Computed values

ReCl₆ (P3̄1m), (0001)-plane biaxial strain: -2% by r2SCAN+rVV10 => out-of-plane strain normal to (0001) 0.598 %
Si3Ge5 (R3m), +3% biaxial strain in the (0001) plane by DFT-HSE06 => out-of-plane strain normal to (0001) -0.924 %
NbMo₃Se₆Te₂ (P3m1), (0001)-plane biaxial strain: -1.6% by r2SCAN+D3(BJ) => out-of-plane strain normal to (0001) 0.728 %
CdZn₄Se₄Te (R3m), (0001)-plane biaxial strain: +1% by DFT-HSE06 => out-of-plane strain normal to (0001) -0.640 %
Pt₅SSe₄Te₅ (P3m1), (0001)-plane biaxial strain: -0.5% by r2SCAN+D3(BJ) => out-of-plane strain normal to (0001) 0.773 %
Ni₂Mo₃O₈ (P6₃mc), (0001)-plane biaxial strain: -1% by DFT-r2SCAN (remark: doubtful: this method may have relaxed the cell to another structure than the given one) => out-of-plane strain normal to (0001) 1.080 %
Ti₄GaSn (P6̄m2), (0001)-plane biaxial strain: -0.5% by DFT-r2SCAN => out-of-plane strain normal to (0001) 0.221 %
LuGaB₂O₆ (R3̄), (0001)-plane biaxial strain: +3% by DFT-r2SCAN => out-of-plane strain normal to (0001) -2.891 %
Y₃PSb₂ (P3̄m1), (0001)-plane biaxial strain: +0.75% by DFT-r2SCAN => out-of-plane strain normal to (0001) -0.614 %
Sn2PtS3Se3 (P3m1), +1.6% biaxial strain in the (0001) plane by HSE06+D3 => out-of-plane strain normal to (0001) -1.843 %
HfV₃O₆ (R3̄), (0001)-plane biaxial strain: -0.8% by DFT-HSE06 => out-of-plane strain normal to (0001) 0.599 %
Zr₃IrCoNiAl₃ (P6̄), (0001)-plane biaxial strain: +1.2% by DFT-r2SCAN => out-of-plane strain normal to (0001) -1.703 %
Sn₃Ge₁₂Si (R3m), (0001)-plane biaxial strain: -0.8% by DFT-r2SCAN => out-of-plane strain normal to (0001) 0.322 %
CaAt2 (P-3m1), +3% biaxial strain in the (0001) plane by HSE06+D3 => out-of-plane strain normal to (0001) -2.439 %
Co3Ni (R-3m), +1.5% biaxial strain in the (0001) plane by DFT-PBEsol => out-of-plane strain normal to (0001) -0.843 %
In₂CO (R3̄m), (0001)-plane biaxial strain: -0.8% by DFT-r2SCAN => out-of-plane strain normal to (0001) 0.500 %
B₅PAs₃Sb (R3m), (0001)-plane biaxial strain: +0.5% by DFT-r2SCAN => out-of-plane strain normal to (0001) -0.110 %
Sn₅S₂SeTe₂ (R3̄m), (0001)-plane biaxial strain: +0.8% by DFT-r2SCAN => out-of-plane strain normal to (0001) -0.800 %
Ta₂MoS₄Se₂ (P6̄m2), (0001)-plane biaxial strain: +1.5% by r2SCAN+rVV10 => out-of-plane strain normal to (0001) -0.444 %
Sc₆WO₁₂ (R3̄), (0001)-plane biaxial strain: +1.2% by DFT-HSE06 => out-of-plane strain normal to (0001) -0.837 %
NaRuBiSbO₆ (R3), (0001)-plane biaxial strain: +1.2% by DFT-r2SCAN => out-of-plane strain normal to (0001) -1.389 %
W5MoN6 (P3m1), +1% biaxial strain in the (0001) plane by DFT-r2SCAN => out-of-plane strain normal to (0001) -0.702 %
Fe₅Si (P3̄m1), (0001)-plane biaxial strain: -1% by DFT-PBEsol => out-of-plane strain normal to (0001) 0.666 %
WMo₂S₂Se₂Te₂ (P3m1), (0001)-plane biaxial strain: -2% by r2SCAN+D3(BJ) => out-of-plane strain normal to (0001) 0.728 %